r2SCAN meta-GGA run on ZrRh4Sn3 (I4/mmm) finished: calculated band gap with spin-orbit coupling = 0.00 eV
r2SCAN meta-GGA run on ScMgAg3 (Cmcm) finished: mean Bader charge (Sc) = 1.55 e, mean Bader charge (Mg) = 1.55 e, mean Bader charge (Ag) = -1.03 e